First-principles data

MnAsO4 [P21/c] by r²SCAN => bulk modulus 74 GPa
ZnMg3Te4 [I-42m] by r²SCAN+rVV10 => calculated Eg^dir 2.68 eV
In5Rh3Y2 [Cmc2_1] by r²SCAN+rVV10 => magnetic moment per atom 0.00 μB/atom
ZnCaSi3O8 [P-1] by r²SCAN => E_f -2.91 eV atom⁻¹
Cd3BeTe4 [P-43m] by AMSET (r²SCAN's bands fitted to HSE06's, with spin-orbit coupling) => μe (AMSET, 300 K) 407 cm² V⁻¹ s⁻¹, peak n-type thermoelectric power factor S²σ at room temperature from AMSET 7.0 μW/(cm K²), Seebeck coefficient calculated with AMSET at room temperature and an electron concentration of 10¹⁹ cm⁻³ -97 μV K⁻¹, peak n-type ZT at room temperature with an assumed lattice thermal conductivity 0.18, AMSET-calculated n-type mobility at room temperature along the axis with the second-highest mobility 407 cm² V⁻¹ s⁻¹, inverse electron lifetime due to polar phonons in the impurity-free crystal at room temperature 30.5 per ps
Pt2Fe (0 0 1) surface [I4/mmm] by r²SCAN => surface energy per unit area 1.58 J m⁻²
AlFeTeO6 (0001) surface [P-31c] by r²SCAN+U => E_vac − E_VBM 8.64 eV
Mg2SrAs2 [P-3m1] by r²SCAN+rVV10 => modulus of rigidity 41 GPa, tensile modulus 97 GPa
Hf3TiIn2C2 [P3m1] by PBEsol => resistivity ρ at 300 K 12.2 micro-ohm cm
InCuTeS [Cc] by r²SCANh => magnetic moment per atom 0.00 μB/atom
zircon-type scandium arsenate [I4_1/amd] by r²SCAN+rVV10 => modulus of rigidity 79 GPa, tensile modulus 204 GPa
Zn2Y2Te [P-6m2], wavelength: 633, thickness: 10 by r²SCAN+rVV10 => lowest principal plasma energy 2.07 eV, plasma frequency anisotropy ωp,mid/ωp,max along the principal axes 1, reflectivity at 633 nm 31 %, localised surface plasmon Q factor (−ε1/ε2) for 633 nm light 0.00, lightness L* 58, CIELAB red–green component 8
MoTmO4 [I4_1/amd] by r²SCAN => atomic volume 13.7 Å3/atom
Zn2MgSe3 [Imm2] by perturbation theory (r²SCAN) => electronic dielectric constant supplied to AMSET 5.6
BiMn2O6P [Pnma] by r²SCAN+U => atomic volume 13.2 Å3/atom
Ni5B2 [C2/c] by r²SCAN, with independent particles => thin-film extinction coefficient (k) at λ = 365 nm 2.26, film refractive index at 365 nm 2.32